Simulation summary

Compound; Case; Method; Remark; Shortest Co-Si distance from the solute [Å]; Shortest Co-Ti distance from the solute [Å]; Bader charge of the Co solute [e]; Hirshfeld magnetic moment of the Co solute [μB]; Voronoi volume of the Co solute [Å³]
Co_Si substitutional defect at the coherent heterointerface of C54 TiSi2(001) and α-quartz SiO2(0001) (O-terminated); lowest-energy site, 1 solute per 0.59 nm², 1:1 surface-cell match, 0.1° rotation, SiO2 strained -2.9% and -3.4%, a < b < c setting; r²SCAN; an idealized interface, with no sites tried inside the SiO2; 2.15; 2.47; -0.73; 0.00; 13.5